- Ni5CuAl4 (P4/mmm): SOGGA (remark: doubtful: it includes the strain energy of another functional's geometry) E_form -0.55 eV per atom
- ZrTi₆Ge₄ (#166), (0001)-oriented surface, film thickness 14.0 Å: DFT-r2SCAN vacuum work function 4.66 eV
- Bi₂Ge₃O₉ (#176), Ge-site Ga (Ga_Ge), 1 out of 6: r2SCAN+D3(BJ) (remark: doubtful: it includes the strain energy of another functional's geometry) energy of substitution 1.53 eV
- Mn₆ZnGeN₂ (#123), neutral Zn-on-Ge antisite defect (Zn_Ge), 40-atom simulation cell, with respect to the elemental phases: DFT-PBEsol formation energy E_f 0.40 eV
- Sc2Se, (100) film, about 7 Å thick, with In for the outermost Sc: DFT-PBEsol average nearest-neighbor distance ⟨dNN⟩ 2.677 Å, vertical height h between the lowest and highest atoms 6.696 Å, first-neighbor distance from a substitutional site to the film's host atoms 2.967 Å
- TiTa2Mo (Immm), (010) surface, 9.2 Å film: DFT-PBEsol vacuum work function 4.73 eV
- YPtNi (#189), (10-10)-oriented surface, film thickness 17.6 Å: TM electronic density of states near the Fermi level (within about 0.2 eV) 0.660 states/eV per atom
- La₃ScSn₁₂ (#123), neutral interstitial N atom (Nᵢ), 32-atom simulation cell, with respect to the elemental phases: r2SCAN+SOC (remark: doubtful: it includes the strain energy of another functional's geometry) formation energy E_f 0.22 eV
- Chevrel-phase Mo₃S₄, S-site B (B_S) (4-fold site), 1 out of 16: DFT-r2SCAN energy of substitution 3.31 eV
- Ag2Cu4O7F (C2), far pair: PBEsol+D3(BJ) electronic density of states near the Fermi level (within about 0.4 eV) 0.487 states/eV per atom
- Mg₄La₄Zn₃CdIn₄ (#215): DFT-r2SCAN alloy formation enthalpy from the F-43m parent compounds MgLaZnIn and MgLaCdIn 0.471 meV per atom
- Ag₃CdHg₂P₃S₁₂ (#5): HSE12 (remark: doubtful: it includes the strain energy of another functional's geometry) alloy formation enthalpy from the I-4 parent compounds AgHgPS₄ and AgCdPS₄ -0.091 meV per atom